DFT results

amorphous InGaZnO<sub>4</sub> cooled from the melt at 270 K/ps, Ga atom (bonded to 4 O; 3.13 Å from the defect) at interstitial H (charge -1; as H on metal; nearest metals In at 1.9 Å, In at 1.9 Å, Zn at 2.9 Å, Ga at 3.1 Å and Zn at 3.7 Å)
functional: HSE06 on r²SCAN geometries
remark: such values missed their lab check; a learned potential made the glass; usually not the lowest form at this charge
⁷¹Ga QCC (C_Q): -22.5 MHz

Ga<sub>2</sub>O<sub>3</sub> in the amorphous state, Ga atom (bonded to 4 O at 1.80 to 1.85 Å) (the lower in coupling of 2 such), defect-free, quenched sample 4
functional: r²SCAN with semicore states
remark: such values missed their lab check; a learned potential made the glass
⁷¹Ga QCC (C_Q): -7.5 MHz